Formula & Space group & Case & Method & Result \\
\hline
AlSb & F-43m & -2% uniaxial strain along [111] & DFT-LDA & strain energy E$_{s}$ 3.411 meV per atom; tension-positive uniaxial stress -1.903 GPa \\
ordered Hf$_{0.25}$Zr$_{0.5}$Ti$_{0.25}$O$_{2}$ & I$\bar{4}$2m, No. 121 & -1% biaxial strain in the (001) plane & r2SCAN+D3(BJ) & strain energy E$_{s}$ 3.700 meV per atom; mean biaxial stress (tension positive) -5.495 GPa \\
ordered Sn$_{0.125}$Si$_{0.875}$ & P$\bar{4}$m2, No. 115 & -1% biaxial strain in the (001) plane & DFT (PBEsol) & strain energy E$_{s}$ 2.102 meV per atom; mean biaxial stress (tension positive) -1.542 GPa \\
Mg2Si & Fm-3m & +2% biaxial strain in the (110) plane & r2SCAN meta-GGA & strain energy E$_{s}$ 7.165 meV per atom; mean biaxial stress (tension positive) 2.621 GPa \\